Compound  Space group  Method  Remark  Result
TlCa$_{2}$Li  Fm$\bar{3}$m, no. 225  DFT (r2SCAN)  -  density 4.26 g/cm³; cohesive energy 2.32 eV/atom; states at Fermi level 0.503 per eV per atom
ScCrRh6C  F-43m  DFT-PBE  -  density 9.80 g/cm³; energy above competing phases 8 meV/atom; cohesive energy 5.94 eV/atom; states at Fermi level 0.90 per eV per atom
Mn$_{2}$GeTe$_{3}$  Pmn2$_{1}$, no. 31  r²SCAN+rVV10  -  density 5.44 g/cm³; energy above competing phases 26 meV/atom; cohesive energy 3.46 eV/atom
BaPr2MnS5  I4/mcm  hybrid DFT (HSE06)  4f levels left out  theoretical least direct gap 2.11 eV